compound; symmetry; functional; result
ScPdAl; Pnma, no. 62; DFT (r2SCAN); "electrons per atom (filled shells, Sc 3d) 1.7; band centre from the Fermi level (filled shells, Sc 3d) -2.15 eV; electrons per atom (filled shells, Pd 4d) 9.3; band centre from the Fermi level (filled shells, Pd 4d) -4.09 eV; electrons per atom (filled shells, Al 3p) 2.5; band centre from the Fermi level (filled shells, Al 3p) -2.92 eV"
GdCuSnSe2S; Cmcm, no. 63; DFT (r2SCAN); "electrons per atom (filled shells, Gd 5d) 2.0; electrons per atom (filled shells, Gd 4f) 7.1; band centre from the valence band top (filled shells, Gd 4f) -4.98 eV; electrons per atom (filled shells, Cu 3d) 9.7; band centre from the valence band top (filled shells, Cu 3d) -2.03 eV; electrons per atom (filled shells, Sn 5s) 1.9"
Gd3TaO7; Cmcm, no. 63; DFT (r2SCAN); "electrons per atom (filled shells, Gd 5d) 1.1; band centre from the valence band top (filled shells, Gd 5d) -2.68 eV; electrons per atom (filled shells, Gd 4f) 7.1; band centre from the valence band top (filled shells, Gd 4f) -2.54 eV; electrons per atom (filled shells, Ta 5d) 2.3; band centre from the valence band top (filled shells, Ta 5d) -4.11 eV"
C9H15NO2; P1, no. 1; r²SCAN+rVV10; "electrons per atom (filled shells, N 2p) 3.8; band centre from the valence band top (filled shells, N 2p) -4.94 eV"
C32H20B2F20P2; P-1, no. 2; r²SCAN+rVV10; "electrons per atom (filled shells, C 2p) 2.6; band centre from the valence band top (filled shells, C 2p) -5.09 eV; electrons per atom (filled shells, H 1s) 0.7; band centre from the valence band top (filled shells, H 1s) -4.82 eV; electrons per atom (filled shells, B 2p) 2.3; band centre from the valence band top (filled shells, B 2p) -3.27 eV"
CsCuMnBr6; P1, no. 1; r²SCAN+U+rVV10; "electrons per atom (filled shells, Br 4p) 5.5; band centre from the valence band top (filled shells, Br 4p) -1.91 eV"
Sr2Cu(AsO4)2; C2/m, no. 12; r²SCAN+U; "electrons per atom (filled shells, Cu 3d) 9.2; band centre from the valence band top (filled shells, Cu 3d) -3.25 eV; electrons per atom (filled shells, As 4s) 0.5; band centre from the valence band top (filled shells, As 4s) -8.14 eV; electrons per atom (filled shells, As 4p) 1.2; band centre from the valence band top (filled shells, As 4p) -4.46 eV"
TbRh2B2C; I4/mmm, no. 139; DFT (r2SCAN); "electrons per atom (filled shells, Tb 5d) 1.8; band centre from the Fermi level (filled shells, Tb 5d) -3.21 eV; electrons per atom (filled shells, Rh 4d) 8.2; band centre from the Fermi level (filled shells, Rh 4d) -2.68 eV; electrons per atom (filled shells, B 2p) 2.4; band centre from the Fermi level (filled shells, B 2p) -4.55 eV"
Zn3Ga; P21/m, no. 11; DFT (r2SCAN); "electrons per atom (filled shells, Zn 3d) 10; band centre from the Fermi level (filled shells, Zn 3d) -7.85 eV; electrons per atom (filled shells, Ga 4s) 1.5; band centre from the Fermi level (filled shells, Ga 4s) -6.48 eV; electrons per atom (filled shells, Ga 4p) 3.0; band centre from the Fermi level (filled shells, Ga 4p) -3.91 eV"
elpasolite Cs2NaFeCl6; -; r²SCAN+U+rVV10; "electrons per atom (filled shells, Cs 5p) 6.0; band centre from the valence band top (filled shells, Cs 5p) -5.78 eV; electrons per atom (filled shells, Fe 3d) 5.7; band centre from the valence band top (filled shells, Fe 3d) -5.80 eV; electrons per atom (filled shells, Cl 3p) 5.7; band centre from the valence band top (filled shells, Cl 3p) -1.27 eV"
Mg2Au3Ga; P-3m1, no. 164; DFT (r2SCAN); "electrons per atom (filled shells, Au 5d) 9.8; band centre from the Fermi level (filled shells, Au 5d) -5.20 eV; electrons per atom (filled shells, Ga 4s) 1.5; band centre from the Fermi level (filled shells, Ga 4s) -6.58 eV; electrons per atom (filled shells, Ga 4p) 2.8; band centre from the Fermi level (filled shells, Ga 4p) -3.95 eV"
VMnAs2; Pnnm, no. 58; DFT (r2SCAN); "electrons per atom (filled shells, As 4p) 3.9; band centre from the Fermi level (filled shells, As 4p) -3.55 eV"
ScNiGa4; Cmcm, no. 63; DFT (r2SCAN); "electrons per atom (filled shells, Sc 3d) 1.9; band centre from the Fermi level (filled shells, Sc 3d) -2.27 eV; electrons per atom (filled shells, Ni 3d) 8.9; band centre from the Fermi level (filled shells, Ni 3d) -2.49 eV; electrons per atom (filled shells, Ga 4s) 1.1; band centre from the Fermi level (filled shells, Ga 4s) -6.79 eV"
Y2RhIr; Fm-3m; DFT (r2SCAN); "electrons per atom (filled shells, Y 4d) 2.0; band centre from the Fermi level (filled shells, Y 4d) -2.61 eV; electrons per atom (filled shells, Rh 4d) 8.5; band centre from the Fermi level (filled shells, Rh 4d) -2.28 eV; electrons per atom (filled shells, Ir 5d) 8.1; band centre from the Fermi level (filled shells, Ir 5d) -2.54 eV"
KBaMnBr5; C2/c, no. 15; r²SCAN+U+rVV10; "electrons per atom (filled shells, K 3p) 6.0; band centre from the valence band top (filled shells, K 3p) -12.13 eV; electrons per atom (filled shells, Ba 5p) 6.0; band centre from the valence band top (filled shells, Ba 5p) -11.18 eV; electrons per atom (filled shells, Mn 3d) 5.2; band centre from the valence band top (filled shells, Mn 3d) -2.75 eV"
Ba4BiOTe; Cmcm, no. 63; r²SCAN+rVV10; "electrons per atom (filled shells, O 2p) 5.3; band centre from the Fermi level (filled shells, O 2p) -4.28 eV; electrons per atom (filled shells, Te 5s) 1.9; band centre from the Fermi level (filled shells, Te 5s) -12.13 eV; electrons per atom (filled shells, Te 5p) 5.3; band centre from the Fermi level (filled shells, Te 5p) -3.87 eV"